First-principles data

## MgScIrNi in F-43m, (110) surface, 4.4 Å film
vdW-DF3-opt2 results
remark: doubtful: it includes the strain energy of another functional's geometry
surface energy: 1.60 J/m^2

## AA-stacked graphite (carbon), 2D sheet, 4 layers thick
rMGGAC results
remark: doubtful
electron work function: 4.26 eV
lab value: C (graphene): work function 4.5 eV (monolayer, undoped)

## AuBiO2 in C2/m, neutral Bi-on-Au antisite (site 2 of 2), 32-atom cell
GGA-PBEsol results
theoretical width of the largest electronic gap close to E$_{F}$: 0.592 eV
theoretical energy gap between occupied and unoccupied states: 0.000 eV

## V$_{6}$W$_{5}$Mo intermetallic in C2/m, monoclinic, Nb on the W site (Nb$_\text{W}$) (site 2 of 3), 1 out of 10
r2SCAN+SOC results
average DOS within approximately ±0.4 eV of the Fermi level: 0.954 states/eV per atom

## Ba$_{2}$Zn$_{2}$O$_{2}$SeTe in P3m1, trigonal
SevenNet-l3i5 (machine-learned potential) results
V/N: 25.2 Å3/atom

## titanium tin bismuth nitride Ti$_{4}$SnBiN$_{2}$ in P-6m2, hexagonal, neutral vacant N site (Va$_\text{N}$), 32 atoms per supercell
DFT-LDA results
average DOS within approximately ±0.4 eV of the Fermi level: 0.683 states/eV per atom

## InSiTe$_{3}$ in P-31m, trigonal, Bi on the Si site (Bi$_\text{Si}$), 25% Bi doping
r2SCAN+D3(BJ) results
unit cell dimension a: 7.182 angstrom
lattice constant c: 7.229 angstrom
average distance from the dopant site to its 4 nearest neighbors: 2.894 angstrom
ΔV$_{atom}$/V$_{atom}$: 3.291 %

## Ga2SiSe in I-42d, (110) surface, 4.0 Å film
HSE06 hybrid DFT results
valence band maximum below the vacuum level: 5.65 eV

## lanthanum platinum arsenide LaPtAs in P-6m2, hexagonal, (11-20) surface, t$_{film}$ = 10.8 Å
HSE06 hybrid DFT results
theoretical energy band gap: 0.00 eV

## Ca$_{6}$Ge$_{2}$O in P2$_{1}$/c, monoclinic
HSE06 hybrid DFT results
theoretical width of the largest electronic gap close to E$_{F}$: 0.859 eV
theoretical energy gap between occupied and unoccupied states: 0.859 eV

## 1T-SnSe2 in P-3m1, Hf substituting for Sn, 5.56% Hf
HSE06+D3 results
theoretical width of the largest electronic gap close to E$_{F}$: 1.466 eV
theoretical energy gap between occupied and unoccupied states: 1.466 eV
lab value: undoped SnSe2 (P-3m1): band gap 1.02 eV

## Nb$_{3}$Mo$_{4}$ intermetallic in R3m, rhombohedral, neutral vacant Mo site (Va$_\text{Mo}$) (next to 7 Mo and 7 Nb), Mo-rich case, periodic cell with 28 atoms
r2SCAN meta-GGA results
remark: doubtful
formation enthalpy: 4.62 eV